First-principles data

α-NiS in P63/mmc, (11-20)-plane biaxial strain: +1.2% by DFT-PBE (remark: doubtful) → Fermi-surface average of v_F 3.388 10⁵ m/s
In8CuZnMn2 in P422 by DFT-PBEsol → theoretical energy band gap 0.00 eV
Al5Ga2P2As5 in R3m by PET-MAD-S 1.6 (machine-learned potential) → arithmetic mean of the Voigt and Reuss shear moduli 41.98 GPa, E_VRH 105.1 GPa, isotropic Poisson ratio (VRH) 0.251, empirically estimated Vickers hardness 6.339 GPa, longitudinal wave velocity of the polycrystalline aggregate 5.765 km/s, speed of sound (shear waves, polycrystal) 3.323 km/s
MnNaAs in P4/nmm by DFT-PBEsol → arithmetic mean of the Voigt and Reuss shear moduli 28.90 GPa, E_VRH 70.34 GPa, maximum site-projected spin moment 3.321 μ_B, isotropic Poisson ratio (VRH) 0.217, longitudinal wave velocity of the polycrystalline aggregate 4.240 km/s; vs experiment: ordered moment 4.01 μB (PbFCl type, for Mn, extrapolated to 0 K)
Pd2GeIn in C222, P = 2.5 GPa by DFT-r2SCAN → density of states within about 0.2 eV of the Fermi energy 0.458 states/eV per atom, Fermi-surface average of v_F 6.144 10⁵ m/s
FeCrO3 in R32 by DFT-r2SCAN (remark: doubtful: it includes the strain energy of another functional's geometry) → formation energy per atom -2.05 eV/atom
AlGaO3 in R32, (0001)-plane biaxial strain: +1% by DFT-PBEsol → strain energy 2.667 meV/atom, mean in-plane stress (negative in compression) 4.954 GPa
Zn2CaP2 in P-3m1, (0001) biaxial strain, ε_∥ = +2%, ε_⊥ = 0 by PBEsol0 → theoretical E_g^dir 2.098 eV